Calculated properties

Formula & Symmetry & Case & Theory & Remark & Result \\
\hline
low-cristobalite SiO$_2$(101) (single-silanol coverage: 4.9 nm⁻²) & - & band of the Ru-N stretch of NH bonded to N and Ru (one mode per cell) at the reacting site after the step O-Ru(EtCp)* + N2H4 → O-Ru(NHNH2)* + EtCpH (earlier: Ru(EtCp)(dmpd) binds at O-H and loses dmpd as Hdmpd; dmpd = 2,4-dimethylpentadienyl), supercell cross-section 1.6 nm² & rev-vdW-DF2 & such values missed their lab check in r2SCAN+rVV10; the product may have lower forms; less sure, as it couples to atoms that were held & harmonic wavenumber 508 cm-1 \\
gaseous SiH2(tBu) & - & name: (tert-butyl)dihydridosilicon & binary-encounter-Bethe (BEB) theory on G0W0 levels//ωB97X-D3(BJ) & not checked against measurements & electron-impact ionization rate coefficient (Maxwellian electrons, kT = 2 eV) 5.2e-16 m³/s; electron-impact ionization rate coefficient (Maxwellian electrons, kT = 3 eV) 3.8e-15 m³/s; electron-impact ionization rate coefficient (Maxwellian electrons, kT = 5 eV) 2.4e-14 m³/s; electron-impact ionization rate coefficient (Maxwellian electrons, kT = 10 eV) 1.2e-13 m³/s \\
single niobium adatom at an A-type step, with its square microfacet, on Al(111) & - & - & RPBE & the adatom is metastable, as it's lower once it enters or rearranges the surface; functionals disagree on its spin & energy at the step's foot relative to the terrace -1.368 eV \\
Hf-site co-substituted SrHfO$_3$ perovskite (1 In + 1 Ta, 8-f.u. cell) & - & most stable configuration found, fully relaxed, P$\bar{1}$ symmetry, pseudocubic a ≤ b ≤ c & r2SCAN+rVV10 & not checked against measurements & lattice constant a 4.064 Å; lattice constant b 4.070 Å; lattice constant c 4.080 Å; volume per formula unit 67.47 Å³; mean bond angle at the anions that join octahedra 157.6 degrees; largest deviation of a cell angle from 90° 0.2 degrees \\
zinc-blende InP & F-43m & interstitial Sb, in the lowest form on its migration path & r2SCAN & a rival form or path lies close; this method missed its lab check & isotropic principal value of the elastic dipole (positive if it expands the crystal) (charge +3, Fermi level at the valence band top) 17.6 eV \\
HfN & Fm-3m & Bi migration by the vacancy mechanism, on Hf's site, paired with a vacancy of Hf & RPBE on r2SCAN geometries & not checked against measurements & solute-vacancy binding energy (positive if they attract) 0.31 eV \\
bare α-MoO3(010) & - & ligand transfer O* + PF5 → O-PF4* + F*, which hands F to a top Mo atom (originally bonded to 6 O), 1.29 nm² cell & r2SCAN+rVV10 & not checked against measurements; the slab may be too thin & adsorption energy before reaction (negative if bound) -0.31 eV \\
gaseous Mo(C6H6)2 & - & name: bis(benzene)molybdenum & binary-encounter-Bethe (BEB) theory on G0W0 levels//ωB97X-D3(BJ) & not checked against measurements & total electron-impact ionization cross section at 8 eV 2.48 Å²; total electron-impact ionization cross section at 10 eV 4.60 Å²; total electron-impact ionization cross section at 12 eV 7.30 Å²; total electron-impact ionization cross section at 15 eV 12.1 Å²; total electron-impact ionization cross section at 20 eV 20.0 Å²; total electron-impact ionization cross section at 30 eV 30.8 Å² \\
a-HfO$_2$ surface, no adsorbates & - & etch step SF6(g) → F (on 1 Hf) + SF5 (on 1 Hf and 1 O) (SF6 breaking its S-F bond), 1.19 nm^2 surface supercell & RPBE//r2SCAN+rVV10 & not checked against measurements; a lower path may exist; one patch of a glass that a learned potential made & activation barrier (from the adsorbed state) 0.63 eV; transition-state energy (relative to the separated reactants) 0.99 eV; reverse barrier 1.54 eV; overall barrier (largest rise from any state to a later one) 0.99 eV \\
diamond cubic Si & Fd-3m & Ga on Si's site next to Se on Si's site, net spin 0 μB at charge +1 and 1 μB at charge 0 & HSE06 & such values missed their lab check & relaxation energy (charge +1, from the geometry of charge 0) 0.04 eV; Huang Rhys factor (charge +1, from the geometry of charge 0) 1.9; effective phonon energy (charge +1, along the +1/0 configuration coordinate) 21 meV; relaxation energy (charge 0, from the geometry of charge +1) 0.04 eV; Huang Rhys factor (charge 0, from the geometry of charge +1) 1.8; effective phonon energy (charge 0, along the +1/0 configuration coordinate) 20 meV \\
hexagonal AlN & P6$_3$mc, No. 186 & interstitial Mg at the threading mixed (a+c) dislocation, 1/3⟨11-23⟩(1$\bar{1}$00) slip system, dislocation line along [0001], lowest-energy core configuration found, 1 defect per 10.0 Å of dislocation length & r2SCAN & this method missed its lab check in Si; the core shifts or is rebuilt, so it depends on the defects' spacing; may not be converged with the cell's size & binding energy to the dislocation (positive if they attract, Fermi level 0.9 eV above the valence band) 3.71 eV; binding energy to the dislocation (positive if they attract, Fermi level 3.58 eV above the valence band) 9.11 eV \\
wurtzite GaN & P63mc & Cd on Ga's site next to a vacancy of N, in its lowest form at each charge & r2SCAN & not checked against measurements & lowest principal value of the elastic dipole (positive if it expands the crystal) (charge +2, Fermi level at the valence band top) 13.7 eV; middle principal value of the elastic dipole (positive if it expands the crystal) (charge +2, Fermi level at the valence band top) 18.7 eV; highest principal value of the elastic dipole (positive if it expands the crystal) (charge +2, Fermi level at the valence band top) 22.2 eV \\
vacant O site in amorphous In–W–Zn oxide (In:W:Zn = 3:1:2) & - & averaged across sites, E$_F$ at the CBM, relative to half the O$_2$ energy & DD-PBE0 & a learned potential made the glass; not checked against measurements; single trapped electrons weren't searched, and may be lower in hybrids; some of its traps are shallow in r2SCAN, and may ionise in a larger cell; at some sites another trap is over 1 eV lower & formation energy (charge 0) 3.38 eV \\
reactant complex (RC) for the ligand-exchange reaction MoHCl$_4$ + BH$_3$ → MoH$_2$Cl$_3$ + BH$_2$Cl in the gas phase & - & S = 1/2 & ωB97M-V//ωB97X-D3(BJ) (ωB97X-V for some structures) & not checked against measurements & enthalpy at 298 K relative to the separated reactants -67.4 kJ/mol \\
amorphous In-Ga-Zn oxide (In:Ga:Zn = 2:1:2) & - & O atom (bonded to 1 Ga and 3 Zn; 2.62 Å from the defect) at an O vacancy (charge +2; the missing O was bonded to 1 In and 3 Zn; nearest metals Zn at 1.9 Å, Zn at 2.4 Å, Zn at 2.4 Å, In at 2.6 Å and Zn at 3.1 Å) & HSE06 on r2SCAN geometries & such values missed their lab check; a learned potential made the glass & quadrupole coupling C_Q of ¹⁷O 3.20 MHz \\
gaseous W(CO)5(NMe3)⁻ & - & anion of: pentacarbonyl(trimethylamine)tungsten & ωB97M-V//ωB97X-D3(BJ) & - & ground-state spin multiplicity 2 \\
a rearranged form of hydroxylated hexagonal La2O3(0001), with OH, after adsorbing 3.3 HF per nm² & - & 1.20 nm² cell & r2SCAN+rVV10 & a rebuilt layer, which a real surface needn't reach; from a provisional projection & mean ICOHP of the intact back bonds to La before the modification (surface O bonded to 1 H of the added atoms) -2.49 eV; mean ICOHP of the intact back bonds to La after the modification (surface O bonded to 1 H of the added atoms) -1.72 eV \\
hydroxylated α-Al2O3(1-102), with 4.1 terminal OH and 4.1 bridging OH per nm² & - & C atom (in C2H6Al; bonded to 3 H and Al) of reacted AlMe3 (split into C2H6Al (on Al and O) and CH3 (on Al)), coverage 0.82 per nm² & PBEsol ΔSCF on r2SCAN+rVV10 geometries & not checked against measurements; other products may be lower & core-level C 1s binding-energy shift (relative to C bonded to 3 H and Al in gaseous AlMe3) -1.01 eV \\
reaction TiCpCl3(g) + 4 SiH2Cl2(g) → TiSi2(s) + CpH(g) + 2 SiCl2(g) + 7 HCl(g) & - & - & CCSD(T) with measured sublimation enthalpies and rev-vdW-DF2's formation energy of the solid & - & reaction enthalpy at 298 K 8.57 eV \\
reaction MoH2Cp2* + O* → MoH2(Cp)* + cyclo[CH(O)CHCHCHCH]* on Mo(110) & - & - & rev-vdW-DF2 & - & zero-point correction to the forward barrier 0.01 eV \\
Ge & Fd$\bar{3}$m, No. 227 & ordered alloy with Be on 1 of 16 Ge sites, modeled as electrically neutral Ge$_{15}$Be in a R3m cell & PBEsol & - & mean lattice constant a (of the host's cell) 5.610 Å \\
a-ZrO$_2$/a-SiO$_2$ interface with a nearby oxygen vacancy & - & distance to interface 2 = 3.0 Å, in a-ZrO$_2$, Zr coordination number 4 & HSE06 & one site in one model; a metastable level; the glass itself may hold the carrier; this method missed its lab check & transition level above valence band of amorphous ZrO2 (+1/0) 4.39 eV; transition level below conduction band of amorphous ZrO2 (+1/0) 0.67 eV; transition level above valence band of amorphous SiO2 (+1/0) 4.90 eV; transition level below conduction band of amorphous SiO2 (+1/0) 2.57 eV \\
zinc-blende GaAs & F-43m & Ga on As's site next to Ga on As's site, charge -1, spin 1/2, about C1 symmetry, nucleus: Ga with 4 Ga at 2.39 to 2.55 Å, part of the defect and with the most spin & DD-PBE0 on HSE06 geometries & sensitive to the k-mesh & net spin on the atom (in its Voronoi cell) 0.189 electrons \\
zirconium impurity at the (11$\bar{2}$1)[1$\bar{1}$00] symmetric tilt boundary in hexagonal close-packed ruthenium & - & areal solute density 1/0.84 nm⁻² & r2SCAN & only its sign was checked against measurements; the host has moments that may be an artifact & Rice-Wang change in the work of separation per solute atom (negative if embrittling) (solute left where the cleavage finds it) -0.93 eV; change in the work of separation per area (solute left where the cleavage finds it) -0.18 J/m² \\
amorphous Ga-Zn oxide (Ga:Zn = 1:5) & - & O atom (bonded to 2 Ga and 1 Zn; 2.88 Å from the defect) at an O vacancy holding one H (charge -1; as H on metal; the missing O was bonded to 1 Ga and 3 Zn; nearest metals Ga at 1.6 Å, Zn at 1.8 Å, Zn at 2.1 Å, Zn at 2.7 Å and Ga at 3.2 Å) & HSE06 on r2SCAN geometries & such values missed their lab check; a learned potential made the glass; metals trap two of the electrons, and in HSE06 such forms are almost never as stable as charge +1 & quadrupole coupling C_Q of ¹⁷O 6.14 MHz \\
Ru(acac)2(CO)2 adsorbed on Al-terminated RuAl(100) & - & acac: acetylacetonate & RPBE//rev-vdW-DF2 & the same calculation in rev-vdW-DF2 missed its lab check & adsorption energy (negative if bound) -2.20 eV \\
tetragonal CuAl$_2$ & I4/mcm, No. 140 & randomly placed Hf atoms on Al sites, 4% of Al sites, equivalent to 2.9 per 100 total lattice sites, no thermal vibrations, isotropic average & r2SCAN + Kubo-Greenwood on PBEsol geometries & many defects may have changed form on relaxing & residual resistivity 28.9 μΩ cm; residual resistivity per defect concentration 10 μΩ cm per % of sites \\
Zr(NMe2)4 adsorbed on bare TiN(111), ending in Ti & - & coverage 0.68 per nm², reacted: split into ZrC8H22N4 (on Ti) and 2 × H (on Ti), 2 C-H bonds opened & vdW-DF2 & the same calculation in r2SCAN+rVV10 missed its lab check; other products may be lower & reactive adsorption energy from the gas (negative if exothermic) -5.91 eV \\
amorphous In-Ga-O with In:Ga = 1:2 & - & O atom (bonded to 1 In and 2 Ga at 1.83 to 2.11 Å) (the lower in coupling of 2 such), defect-free, melt-quenched sample 7 & HSE06 on r2SCAN geometries & such values missed their lab check; a learned potential made the glass & quadrupole coupling C_Q of ¹⁷O 4.99 MHz \\
Ga on Si's site near the interface of SiO2 on the polar faces of GaN & - & 5.7 Å into the amorphous SiO2 from interface 2, the N face, (000-1), of GaN against SiO2, at a site bonded to 4 O & r2SCAN & one site in one model; the same calculation in HSE06 missed its lab check & transition level above valence band of GaN (0/-1) 0.19 eV \\
gaseous P(OMe) & - & name: methoxophosphorus & G0W0@ωB97X-D3(BJ)//ωB97X-D3(BJ) & not checked against measurements & binding energy of occupied level 1 (counted from the highest, with levels of like energy grouped) 8.4 eV; binding energy of occupied level 2 (counted from the highest, with levels of like energy grouped) 9.0 eV; binding energy of occupied level 3 (counted from the highest, with levels of like energy grouped) 12.0 eV; binding energy of occupied level 4 (counted from the highest, with levels of like energy grouped) 12.1 eV; binding energy of occupied level 5 (counted from the highest, with levels of like energy grouped) 12.8 eV; binding energy of occupied level 6 (counted from the highest, with levels of like energy grouped) 14.0 eV \\
cubic PtAl & P2$_1$3, No. 198 & free-standing 1.22 nm thick (100) film, 10-atomic-layer slab, both sides Al/Pt-terminated and cleaved 0.92 Å above the next Al/Pt plane, top side covered by an ordered N overlayer (4.2 atoms nm⁻²), at 300 K, current parallel to the more conductive in-plane <100> axis, atomic-sphere projection & r2SCAN & the adsorbed layer is unstable against desorbing as molecules & share of the ballistic conductance (on the adsorbed N) 4.0 %; share of the ballistic conductance (layer 1 from the top, Al/Pt) 11.1 %; share of the ballistic conductance (layer 2 from the top, Al/Pt) 7.9 %; share of the ballistic conductance (layer 3 from the top, Al/Pt) 9.6 %; share of the ballistic conductance (layer 4 from the top, Al/Pt) 8.5 %; share of the ballistic conductance (layer 5 from the top, Al/Pt) 8.2 % \\